Simulation summary

r²SCAN run on scandium gold sulfide (Sc7Au2S2) [Imm2] finished: electrons outside the atoms per formula unit = 0.14
r²SCAN run on scandium tin telluride (Sc8Sn2Te) [C2/m] finished: electrons outside the atoms per formula unit = 0.71
r2SCAN+rVV10 run on barium strontium arsenide (Ba3Sr2As3) [P63/mcm] finished: electrons outside the atoms per formula unit = 0.30
r²SCAN run on Ba-Mg-Cu compound Ba6MgCu2 [Immm] finished: electrons outside the atoms per formula unit = 0.29
r²SCAN run on neodymium iron boride (Nd5Fe2B6) [R-3m] finished: electrons outside the atoms per formula unit = 0.18
r²SCAN run on Y-Pd compound Y4Pd [I-42d] finished: electrons outside the atoms per formula unit = 0.14
r²SCAN run on Ba-Al compound Ba5Al [P4/mmm] finished: electrons outside the atoms per formula unit = 0.04
r²SCAN run on Zr-Ag compound Zr3Ag2 [I4/mmm] finished: electrons outside the atoms per formula unit = 0.27